First-principles data

Calculations on polar orthorhombic (Pca21) ZrO2 with Ga on 3.12% of the cation sites and V on 3.12% of the cation sites (stress-free, one quasi-random Zr30GaVO64 cell, uniform polarization reversal with oxygen crossing the cation planes, through Pbcm) with r²SCAN+rVV10 (remark: not checked against measurements) yield a polarisation switching barrier of 124.5 meV per formula unit, a relative energy of the reversed state (initial state = 0, dopants not redistributed) of -0.8 meV per formula unit and a half of the polarisation reversal 2P_s along the c-axis of 74.2 μC cm⁻². Calculations on polar orthorhombic (Pca21) ZrO2 with Sc on 3.12% of the cation sites and V on 3.12% of the cation sites (stress-free, one quasi-random Zr30ScVO64 cell, uniform polarization reversal through the tetragonal structure) with HSE06 on r²SCAN+rVV10 geometries (remark: not checked against measurements; probably an upper bound) yield a polarisation switching barrier of 23.8 meV per formula unit. With r²SCAN+rVV10, we obtain for Ca and Hf co-doped wurtzite AlN (16.7% and 16.7% of cation sites, respectively) (film orientation (0001), 0% biaxial strain, single quasi-random Al32Ca8Hf8N48 supercell, lowest unconstrained path located for switching 48 formula units) (remark: not checked against measurements) a polarisation switching barrier of 39.5 meV per formula unit. Calculations on Ca and Nb co-doped wurtzite GaN (8.33% and 4.17% of cation sites, respectively) (stress-free, one Ga42Ca4Nb2N48 SQS, most favourable unconstrained ferroelectric reversal path identified in a cell of 48 f.u.) with HSE06 on r²SCAN+rVV10 geometries (remark: not checked against measurements) yield a polarisation switching barrier of 89.7 meV per formula unit. With r²SCAN+rVV10, we obtain for the polar o-phase of ZrO2 (Pca2₁) ((101) film at +3% in-plane biaxial strain, single-domain switching via the tetragonal structure) (remark: not checked against measurements; the tetragonal structure is distorted) a polarisation switching barrier of 8.4 meV per formula unit, a half of the polarisation reversal 2P_s along the c-axis of 41.8 μC cm⁻² and a spontaneous polarization P_s perpendicular to the film plane of 29.3 μC cm⁻². With r²SCAN+rVV10, we obtain for ZrO2:(Sr,Mo) in the polar Pca2₁ phase, on 3.12% and 3.12% of cation sites respectively (stress-free, one Zr30SrMoO64 SQS, most favourable unconstrained ferroelectric reversal path identified in a cell of 32 f.u.) (remark: not checked against measurements) a polarisation switching barrier of 14.8 meV per formula unit. With DFT (LDA), we obtain for Zn and Hf co-doped wurtzite AlN (16.7% and 16.7% of cation sites, respectively) (Al32Zn8Hf8N48 SQS (one configuration), (0001) film strained biaxially by +3%, homogeneous +P to -P or reverse switching through the layered hexagonal structure) (remark: not checked against measurements) a polarisation switching barrier of 120.3 meV per formula unit, a relative energy of the reversed state (initial state = 0, dopants not redistributed) of -6.8 meV per formula unit and a half of the polarisation reversal 2P_s along the c-axis of 101.3 μC cm⁻². With HSE06 on r²SCAN+rVV10 geometries, we obtain for Zr-substituted wurtzite Al0.75Sc0.25N (cation-site fraction 6.25%) with compensating cation vacancies (cation-site fraction 2.08%) (Al32Sc12Zr3N48 SQS (one configuration), (0001) film strained biaxially by -2%, homogeneous +P to -P or reverse switching through the layered hexagonal structure) (remark: not checked against measurements) a polarisation switching barrier of 317.0 meV per formula unit. With DFT (r2SCAN), we obtain for polar orthorhombic (Pca21) HfO2 with Gd on 6.25% of the cation sites and compensating vacancies on 1.56% of the O sites ((001) film at -3% biaxial strain, one quasi-random Hf30Gd2O63 cell, uniform polarization reversal through the tetragonal structure) (remark: not checked against measurements) a polarisation switching barrier of 75.0 meV per formula unit, a relative energy of the reversed state (initial state = 0, dopants not redistributed) of 29.1 meV per formula unit and a half of the polarisation reversal 2P_s along the c-axis of 55.9 μC cm⁻². With r²SCAN+rVV10, we obtain for Hf0.5Zr0.5O2:(Ca,W) in the polar Pca2₁ phase, on 3.12% and 3.12% of cation sites respectively (cell relaxed to zero stress, single Hf15Zr15CaWO64 SQS, all units switched together via the tetragonal structure) (remark: not checked against measurements) a polarisation switching barrier of 46.6 meV per formula unit, a relative energy of the reversed state (initial state = 0, dopants not redistributed) of -2.3 meV per formula unit and a half of the polarisation reversal 2P_s along the c-axis of 53.1 μC cm⁻². With DFT-PBEsol, we obtain for La–Ce co-doped polar o-phase Hf0.5Zr0.5O2 (Pca2_1) with La on 6.25% and Ce on 3.12% of cation sites, compensated by vacancies on 1.56% of O sites (zero stress, one Zr15Hf14La2CeO63 SQS supercell, coherent switching, oxygen moving across the cation planes, Pbcm pathway) (remark: not checked against measurements) a polarisation switching barrier of 137.8 meV per formula unit, a relative energy of the reversed state (initial state = 0, dopants not redistributed) of 0.2 meV per formula unit and a half of the polarisation reversal 2P_s along the c-axis of 68.8 μC cm⁻². Calculations on nitrogen-doped polar orthorhombic Hf0.5Zr0.5O2 (space group Pca2_1), N on 3.12% of anion sites, compensating V_O on 1.56% of O sites (ε = 0% (biaxial), (001) film, Hf16Zr16O61N2 SQS supercell, uniform P reversal, oxygen moving across the cation planes via a Pbcm structure) with r²SCAN+rVV10 (remark: not checked against measurements) yield a polarisation switching barrier of 167.8 meV per formula unit, a relative energy of the reversed state (initial state = 0, dopants not redistributed) of 18.1 meV per formula unit and a half of the polarisation reversal 2P_s along the c-axis of 67.2 μC cm⁻². Calculations on Mg and Zr co-doped wurtzite AlN (8.33% and 8.33% of cation sites, respectively) (film orientation (0001), 0% biaxial strain, single quasi-random Al40Mg4Zr4N48 supercell, lowest unconstrained path located for switching 48 formula units) with r²SCAN+rVV10 (remark: not checked against measurements) yield a polarisation switching barrier of 82.3 meV per formula unit. Calculations on vacancy-compensated Mg-doped Pca2₁ HfO2, Mg on 6.25% of cation sites and vacancies on 3.12% of O sites (film orientation (111), 0% biaxial strain, single quasi-random Hf30Mg2O62 supercell, lowest unconstrained path located for switching 32 formula units) with DFT (r2SCAN) (remark: not checked against measurements) yield a polarisation switching barrier of 39.5 meV per formula unit. Calculations on polar orthorhombic (Pca21) Hf0.5Zr0.5O2 with Zn on 3.12% of the cation sites and compensating vacancies on 1.56% of the O sites ((001) film at 0% biaxial strain, one quasi-random Zr16Hf15ZnO63 cell, uniform polarization reversal through the tetragonal structure) with r²SCAN+rVV10 (remark: not checked against measurements) yield a polarisation switching barrier of 48.6 meV per formula unit, a relative energy of the reversed state (initial state = 0, dopants not redistributed) of 10.1 meV per formula unit and a half of the polarisation reversal 2P_s along the c-axis of 49.5 μC cm⁻². Calculations on polar orthorhombic (Pca21) Hf0.5Zr0.5O2 with N on 3.12% of the anion sites and F on 3.12% of the anion sites (stress-free, one quasi-random Hf16Zr16O60N2F2 cell, uniform polarization reversal through the tetragonal structure) with r²SCAN+rVV10 (remark: not checked against measurements) yield a polarisation switching barrier of 65.1 meV per formula unit, a relative energy of the reversed state (initial state = 0, dopants not redistributed) of 0.8 meV per formula unit and a half of the polarisation reversal 2P_s along the c-axis of 50.7 μC cm⁻². With DFT-PBEsol, we obtain for Li and Ti co-doped wurtzite GaN (4.17% and 8.33% of cation sites, respectively) (stress-free, one Ga42Ti4Li2N48 SQS, most favourable unconstrained ferroelectric reversal path identified in a cell of 48 f.u.) (remark: not checked against measurements) a polarisation switching barrier of 86.6 meV per formula unit. Calculations on the polar o-phase of Hf0.5Zr0.5O2 (Pca2₁) ((011) thin film, in-plane biaxial strain -2%, one Hf16Zr16O64 quasirandom supercell, homogeneous ferroelectric switching along the polar/spacer layer-exchange path) with DFT (LDA) (remark: not checked against measurements) yield a polarisation switching barrier of 45.8 meV per formula unit and a half of the polarisation reversal 2P_s along the c-axis of 59.7 μC cm⁻². Calculations on vacancy-compensated Sr-doped Pca2₁ Hf0.75Zr0.25O2, Sr on 6.25% of cation sites and vacancies on 3.12% of O sites (zero stress, single Hf23Zr7Sr2O62 SQS cell, homogeneous polarization switching with polar and spacer layers interchanged) with HSE06 on r²SCAN+rVV10 geometries (remark: not checked against measurements; the band's highest image may be no saddle) yield a polarisation switching barrier of 57.9 meV per formula unit. Calculations on wurtzite AlN with B on 4.17% of the cation sites and Y on 4.17% of the cation sites (stress-free, one quasi-random Al44B2Y2N48 cell, uniform polarization reversal through the layered hexagonal structure) with HSE06 on r²SCAN+rVV10 geometries (remark: not checked against measurements) yield a polarisation switching barrier of 259.7 meV per formula unit. Calculations on polar orthorhombic (Pca21) Hf0.5Zr0.5O2 with Gd on 12.5% of the cation sites and F on 6.25% of the anion sites (zero stress, one Hf14Zr14Gd4O60F4 SQS supercell, coherent switching, oxygen moving across the cation planes, Pbcm pathway) with r²SCAN+rVV10 (remark: not checked against measurements) yield a polarisation switching barrier of 135.9 meV per formula unit, a relative energy of the reversed state (initial state = 0, dopants not redistributed) of 1.8 meV per formula unit and a half of the polarisation reversal 2P_s along the c-axis of 64.0 μC cm⁻². Calculations on nitrogen-doped polar orthorhombic ZrO2 (space group Pca2_1), N on 3.12% of anion sites, compensating V_O on 1.56% of O sites ((111) orientation, 0% equibiaxial strain, Zr32O61N2 simulation cell, homogeneous switching through the tetragonal (T) phase) with DFT-PBEsol (remark: not checked against measurements) yield a polarisation switching barrier of 32.6 meV per formula unit, a relative energy of the reversed state (initial state = 0, dopants not redistributed) of 11.1 meV per formula unit and a half of the polarisation reversal 2P_s along the c-axis of 49.8 μC cm⁻². With r²SCAN+rVV10, we obtain for polar orthorhombic (Pca21) HfO2 with Y on 6.25% of the cation sites and H on 3.12% of the anion sites (zero stress, one Hf30Y2O62H2 SQS supercell, coherent switching, oxygen moving across the cation planes, Pbcm pathway) (remark: not checked against measurements) a polarisation switching barrier of 158.8 meV per formula unit, a relative energy of the reversed state (initial state = 0, dopants not redistributed) of -0.1 meV per formula unit and a half of the polarisation reversal 2P_s along the c-axis of 66.8 μC cm⁻². With r²SCAN+rVV10, we obtain for polar orthorhombic (Pca21) Hf0.5Zr0.5O2 with Sr on 3.12% of the cation sites and compensating vacancies on 1.56% of the O sites ((001) film at +3% biaxial strain, one quasi-random Zr16Hf15SrO63 cell, uniform polarization reversal with oxygen crossing the cation planes, through Pbcm) (remark: not checked against measurements) a polarisation switching barrier of 155.8 meV per formula unit, a relative energy of the reversed state (initial state = 0, dopants not redistributed) of 1.1 meV per formula unit and a half of the polarisation reversal 2P_s along the c-axis of 71.6 μC cm⁻².